Computed values

C2H4 overlayer on Ir(211), lateral cell area: 1.09 nm² by RPBE//rev-vdW-DF2 → mean adsorption energy per adsorbate (negative if bound) (0.9 per nm²) -1.32 eV, mean adsorption energy per adsorbate (negative if bound) (1.8 per nm²) -1.31 eV, mean adsorption energy per adsorbate (negative if bound) (2.7 per nm²) -1.30 eV, mean adsorption energy per adsorbate (negative if bound) (3.7 per nm²) -1.10 eV, mean adsorption energy per adsorbate (negative if bound) (5.5 per nm²) -0.65 eV, mean adsorption energy per adsorbate (negative if bound) (6.4 per nm²) -0.33 eV
amorphous InGaZnO4, O atom (bonded to 1 In and 3 Zn at 1.90 to 2.18 Å), defect-free, quenched sample 8 by r2SCAN with semicore states (remark: such values missed their lab check; a learned potential made the glass) → quadrupole coupling C_Q of ¹⁷O 0.59 MHz
Ru (space group P63/mmc), interstitial O, under 1 bar of O2, if no compound forms by r2SCAN+rVV10 on rescaled r2SCAN geometries (remark: the same calculation in r2SCAN missed its lab check on heats of solution) → log10 of the solubility in O atoms per host atom (100 °C) -20.5, log10 of the solubility in O atoms per host atom (400 °C) -13.5, log10 of the solubility in O atoms per host atom (800 °C) -10.2
one tungsten atom adsorbed on a 1T-phase HfS2 monolayer by HSE06//r2SCAN+rVV10 (remark: the same calculation in r2SCAN+rVV10 missed its lab check on barriers) → hopping diffusion barrier in the easiest direction 1.221 eV
bare Mo(110) surface, O atom (in C4O4W; bonded to C and W) of the adsorbed product of the step W(CO)5* → W(CO)4* + CO* (earlier: W(CO)6 dissociates at its bond to CO), at a coverage of 0.89/nm² by r2SCAN ΔSCF on r2SCAN+rVV10 geometries (remark: its lab check passed, but had no case like this; the product may have lower forms) → core-level O 1s binding energy (from the Fermi level, calibrated to one measured line) 531.05 eV
acetylacetonate detachment step Al(C5H7O2)I* → AlI* + C5H7O2* on NiAl(110) (Al/Ni-terminated), acac: acetylacetonate by optB88-vdW//rev-vdW-DF2 (remark: the same calculation in rev-vdW-DF2 missed its lab check) → activation barrier from the adsorbed reactant 1.07 eV
hydrogenated amorphous silicon carbonitride (a-SiCN:H, 39 at.% H, Si36N22C28H54 cell), reaction Si-H + HCl → Si-Cl + H2 of one molecule with one Si-H bond, reaction at Si having 1 Si–H, 2 Si–N and 1 Si–C bonds, cleaving a representative 1.49 Å bond to H that is coordinated to 1 Si by r2SCAN on r2SCAN+rVV10 geometries (remark: the same calculation in r2SCAN+rVV10 missed its lab check on reaction energies; the glass is a bond-switching model) → reaction energy (from the free gas and the empty glass, with the by-product removed to the gas, negative if favourable) -0.74 eV
dissociative electron capture by gaseous BiI3 to give BiI2 + I⁻ by ωB97M-V//ωB97X-D3(BJ) (remark: not checked against measurements) → thermochemical threshold energy at 0 K -1.14 eV
the gas-phase dissociative ionization e⁻ + LaEtCl2 → LaCl2 + C2H5⁺ + 2 e⁻ by CCSD(T)//ωB97X-D3(BJ) (remark: not checked against measurements) → thermochemical threshold energy at 0 K 10.83 eV
rs-MgO (16-f.u. supercell, 1 Mg replaced with Be), space group R3m, zero stress by r2SCAN+rVV10 (remark: not checked against measurements) → effective coordination number of Be 3, largest displacement of Be from its ideal site 0.58 Å, largest displacement of O from its ideal site 0.15 Å
N_O in amorphous In-Ga-Zn-O (In:Ga:Zn = 3:1:1), in place of an O atom that was bonded to Zn at 2.00 and 2.06 Å and In at 2.12 and 2.21 Å, Fermi level at the bottom of the conduction band, with 1/2 N2 and 1/2 O2 as references by HISS (remark: a learned potential made the glass; not checked against measurements, and a related check on crystals missed; one site in one model) → formation energy (charge +1) 5.91 eV, formation energy (charge -1) 3.92 eV
Si on Hf's site in a stack of monoclinic HfO2(001) between Ti3AlC(001) electrodes, 2.9 Å from the electrode's outer plane at interface 1, at a site bonded to 6 O, 7.5×10¹³ per cm² by PBEsol (remark: one site in one model) → number of Bader electrons that the electrode gains from the defect 0.10, Bader charge of the Si atom 3.21 e
tetragonal CuAl2 (space group I4/mcm, No. 140), Co on the Al site by optB86b-vdW on r2SCAN geometries (remark: not checked against measurements) → solution energy (against bulk Co and bulk Al) 0.78 eV
gaseous MoI5, name: molybdenum pentaiodide by CCSD(T)//ωB97X-D3(BJ) (remark: not checked against measurements) → vertical ionization energy 7.99 eV, adiabatic electron affinity 4.07 eV
pair of neutral Ba and Re atoms in vacuum, lowest electronic state found, relative to the separated-atom limit by scalar-relativistic r2SCAN (remark: not checked against measurements) → interaction energy (0.4 Å apart) 8780.3 eV, interaction energy (0.45 Å apart) 6089.0 eV, interaction energy (0.5 Å apart) 4375.5 eV, interaction energy (0.6 Å apart) 2414.0 eV, interaction energy (0.7 Å apart) 1387.0 eV, interaction energy (0.8 Å apart) 823.6 eV
gaseous Al2(C4H7O2)2(Et)4 (C4H7O2 has SMILES CC(=O)C(C)[O-]), from the crystal with space group P-1, 2 formula units per primitive cell, an ordered model of a disordered crystal by rev-vdW-DF2 → dipole moment 0.52 D, mean Al-O bond length 1.997 Å, mean Al-C bond length 1.993 Å